[HISS] HfTi2VO8 in Immm, (001) surface, 9.9 Å film: maximum local spin moment = 0.861 Bohr magnetons
[r2SCAN+D3(BJ)] CsCuF3 in P4/mbm, (101) surface, 11.7 Å film: maximum local spin moment = 0.770 Bohr magnetons
[WC] LiLa₂FeO₆ in No. 148 (remark: not the ground state): maximum local spin moment = 2.296 Bohr magnetons
[HSE12s] In₂CuMnS₄ in No. 121, substitutional zinc on the indium site, 1/8 substitution: maximum local spin moment = 4.524 Bohr magnetons
[PBEsol+SOC] CrPO₅, isolated sheet: maximum local spin moment = 0.987 Bohr magnetons, magnitude of the largest atomic orbital magnetic moment = 0.027 Bohr magnetons
[HSE06 hybrid DFT] monoclinic FeAsO₄ (010) surface, slab thickness = 12.2 Å (remark: not the ground state): maximum local spin moment = 4.087 Bohr magnetons
[r2SCAN meta-GGA] WMo4S4Se6, Sb substituting for Se (site 1 of 6) in a sheet, 1 in 12: maximum local spin moment = 0.199 Bohr magnetons
[mBEEF] 3R-LaCuO₂, substitutional chromium on the copper site, 1/8 substitution (remark: doubtful: differences from other cells or methods may come from unequal k-meshes, smearings or other settings): maximum local spin moment = 4.124 Bohr magnetons